Within DFT (PBEsol), Al9 Pt2 (space group P2$_1$/c) is found to have a lattice constant a of 6.382 Å, a unit-cell parameter b of 6.363 Å, a length of lattice vector c of 8.892 Å, a mass density of 5.863 g/cm3, a nearest-neighbor distance averaged over all atoms of 2.553 Å and an angle β between the conventional lattice vectors a and c of 96.85 deg.

Within DFT (PBE), Pt substituting for Fe in Fe (space group I4/mmm) (1 in 32) is found to have a lattice constant a of 2.436 Å, a length of lattice vector c of 3.693 Å, an average distance from the dopant site to its 12 nearest neighbors of 2.555 Å and a relative change in mean atomic volume of 1.737 %.